DFT results

We ran HSE06 ΔSCF on r2SCAN geometries on a defect pair of Ga-site Li and Ga-site In (Li_{Ga}–In_{Ga}) in GaN (charge -2, atom: Li with 4 N at 2.00 to 2.04 Å, part of the defect) (remark: such values missed their lab check, which had only other elements) and found that its Li 1s XPS chemical shift vs. Li on the Ga site (q = -2) is -0.05 eV.

When a defect pair of Li in an interstitial position and O-site C (Li_{i}–C_{O}) in monoclinic HfO2 [P21/c] (charge +1, on the O site with 4 Hf at 2.14 to 2.25 Å, atom: Li with 5 O at 1.86 to 2.40 Å, 1 C at 2.26 Å and 5 Hf at 2.59 to 2.81 Å, part of the defect) is calculated with PBEsol ΔSCF on r2SCAN geometries (remark: such values missed their lab check, which had only other elements), the Li 1s XPS chemical shift vs. Li on the Hf site (q = -3) is 0.86 eV.